Computed values

| Formula | Method | Remark | Bond dissociation energy at 0 K [eV] |
|---|---|---|---|
| gas-phase dissociation ZrF(NMe2) → ZrF + NMe2 | ωB97M-V//ωB97X-D3(BJ) | not checked against measurements; a ground state's spin is unsure | 3.67 |
| VO2(OH) → VO(OH) + O (gas phase) | B2GP-PLYP-D3(BJ)//ωB97X-D3(BJ) | not checked against measurements | 6.33 |
| the gas-phase dissociation Co(OAc)2 → Co(OAc) + OAc | PBE0-D3(BJ)//ωB97X-D3(BJ) | not checked against measurements | 4.73 |
| gas-phase dissociation Ge(SiMe3)Cl3 → Ge(SiMe3)Cl2 + Cl | B2GP-PLYP-D3(BJ)//ωB97X-D3(BJ) | not checked against measurements | 3.90 |
| gas-phase dissociation SiEtF3 → SiEtF2 + F | B2GP-PLYP-D3(BJ)//ωB97X-D3(BJ) | not checked against measurements | 6.97 |
| GeO(OH) → Ge(OH) + O (gas phase) | ωB97M-V//ωB97X-D3(BJ) | not checked against measurements | 4.03 |
| gas-phase dissociation Mo(NtBu)2(NMe2)2 → Mo(NtBu)2(NMe2) + NMe2 | ωB97M-V//ωB97X-D3(BJ) | not checked against measurements | 3.10 |
| gas-phase dissociation Ta(NtBu)(OH)2 → Ta(OH)2 + NtBu | B2GP-PLYP-D3(BJ)//ωB97X-D3(BJ) | not checked against measurements; a ground state's spin is unsure; spin-contaminated | 6.01 |